Formula & Space group & System & Functional & Remark & Result \\
\hline
Rh$_2$ZnH$_2$ & I4/mmm & gap: HSE06 & an index that was given by hand & with an index that was given by hand & mask's best-focus shift between two pitches 7.2 nm; film thickness required to reach an optical density of 3 at 193 nm 81 nm; dense L/S contrast of the mask 99.7 %; thin-film refractive index (n) at λ = 193 nm 2.00; Im(ñ) of the film at 193 nm 1.30 \\
Ti3V2Ge3 & P63/mcm & gap: HSE06 & an index that was given by hand & with an index that was given by hand & mask's best-focus shift between two pitches 12.2 nm; film thickness required to reach an optical density of 3 at 193 nm 53 nm; dense L/S contrast of the mask 92.5 %; thin-film refractive index (n) at λ = 193 nm 1.13; Im(ñ) of the film at 193 nm 2.12 \\
PtSc$_2$O$_4$ & I4/mmm & gap: HSE06 & an index that was given by hand & with an index that was given by hand & mask's best-focus shift between two pitches 10.2 nm; film thickness required to reach an optical density of 3 at 193 nm 74 nm; dense L/S contrast of the mask 99.9 %; thin-film refractive index (n) at λ = 193 nm 4.30; Im(ñ) of the film at 193 nm 1.28 \\
Sr$_3$Pt$_3$Zn & Cmcm & gap: HSE06 & Meep, on r2SCAN & - & mask's best-focus shift between two pitches 10.8 nm; dense L/S contrast of the mask 95.8 % \\
D019 Fe$_3$Sn & - & gap: HSE06 & an index that was given by hand & with an index that was given by hand & mask's best-focus shift between two pitches 12.8 nm; film thickness required to reach an optical density of 3 at 193 nm 53 nm; dense L/S contrast of the mask 92.3 %; thin-film refractive index (n) at λ = 193 nm 1.07; Im(ñ) of the film at 193 nm 2.12 \\
Hf$_2$AsTe$_2$ & R-3m & gap: HSE06 & Meep, on PBEsol & - & mask's best-focus shift between two pitches 7.0 nm; dense L/S contrast of the mask 94.0 % \\
SrNi5As3 & Cmcm & gap: HSE06 & Meep, on r2SCAN & - & mask's best-focus shift between two pitches 6.1 nm; dense L/S contrast of the mask 98.5 % \\
copper(II) metavanadate & P-1 & gap: HSE06 & Meep, on r2SCAN+U with the gap of HSE06 & - & mask's best-focus shift between two pitches 11.8 nm; dense L/S contrast of the mask 99.9 % \\
Sc2MgO & R-3m & gap: HSE06 & an index that was given by hand & with an index that was given by hand & mask's best-focus shift between two pitches 11.6 nm; film thickness required to reach an optical density of 3 at 193 nm 80 nm; dense L/S contrast of the mask 95.3 %; thin-film refractive index (n) at λ = 193 nm 1.13; Im(ñ) of the film at 193 nm 1.39 \\
Sc$_5$SbTe$_4$ & R-3m & gap: HSE06 & Meep, on r2SCAN+rVV10 & - & mask's best-focus shift between two pitches 5.8 nm; dense L/S contrast of the mask 95.3 % \\
CuIn$_3$As$_2$Se$_2$ & P-4m2 & gap: HSE06 & an index that was given by hand & with an index that was given by hand & mask's best-focus shift between two pitches 18.2 nm; film thickness required to reach an optical density of 3 at 193 nm 54 nm; dense L/S contrast of the mask 93.1 %; thin-film refractive index (n) at λ = 193 nm 0.48; Im(ñ) of the film at 193 nm 2.17 \\
La$_2$Ru$_2$Si$_2$C & C2/m & gap: HSE06 & Meep, on PBEsol & - & mask's best-focus shift between two pitches 6.9 nm; dense L/S contrast of the mask 95.0 % \\
Tl$_2$CuBr$_4$ & P4/mmm & gap: HSE06 & Meep, on r2SCAN with the gap of HSE06 & - & mask's best-focus shift between two pitches 8.1 nm; dense L/S contrast of the mask 99.7 % \\
YScS$_2$ & R-3m & gap: HSE06 & Meep, on PBEsol & - & mask's best-focus shift between two pitches 5.4 nm; dense L/S contrast of the mask 97.6 % \\
PdTi$_2$Se$_4$ & C2/m & gap: HSE06 & Meep, on r2SCAN+rVV10 & - & mask's best-focus shift between two pitches 7.0 nm; dense L/S contrast of the mask 96.2 % \\
Y3ZrO & P4/mmm & gap: HSE06 & Meep, on r2SCAN & - & mask's best-focus shift between two pitches 8.6 nm; dense L/S contrast of the mask 95.6 % \\